[DFT-HSE06] P_Se + P_Se defect pair, side by side in one Se plane, in free-standing 1L 2H-WSe2 (remark: a lower bound, as the guest's own compounds aren't counted; not checked against measurements): formation energy for q = 0, W-rich, with μ_P set by black P = 1.14 eV, formation energy for q = 0, Se-rich, with μ_P set by black P = 3.08 eV
[r2SCAN+rVV10] a-Al3O3N, reaction Al-O + H2 → Al-H + H-O of one molecule with one Al-O bond, one scissile bond of 1.9 Å selected for a low-lying transition state, with 5 O around the target Al and 3 Al around the leaving O, whose other bonds are at 122° and 145° to it (remark: this method missed its lab check on reaction energies; a learned potential made the glass; the search is unsure in glasses with a metal; the molecule falls apart with no barrier): Gibbs free energy of reaction at 25 °C with each gas at 1 bar = 1.59 eV, Gibbs free energy of reaction at 400 °C with each gas at 1 bar = 2.12 eV, Gibbs free energy of reaction at 900 °C with each gas at 1 bar = 2.85 eV
[DD-PBE0 on HSE06 geometries] alpha-quartz SiO2 in P3221, F on O's site next to S on O's site, charge 0, spin 1/2, about C1 symmetry, nucleus: O with 2 Si at 1.62 to 1.64 Å, 1.64 Å from the atom with the most spin (remark: this charge is never the stable one): isotropic hyperfine parameter a for ¹⁷O = -36.7 MHz, anisotropic ¹⁷O hyperfine coupling constant b (A∥ = a + 2b) = -10.6 MHz, eQV_zz/h at the ¹⁷O nucleus = -4.80 MHz, N↑ − N↓ in the atom's Voronoi cell = 0.062 electrons
[r2SCAN+rVV10] 3-atom Mo cluster on the bare m-WO3(001) surface, lowest total energy among the structures sampled, no cluster-surface reaction (remark: this method missed its lab check; an atom lies within the surface; may include a change of the surface itself; rests on an intact structure that is metastable against reacting with the surface): cluster binding energy per atom vs. separated adatoms on the surface (positive = bound) = -0.33 eV